At the r2SCAN meta-GGA level, YPt₃Cu₆Au₃(130) (Imm2) shows a specific surface energy of 1.46 J/m².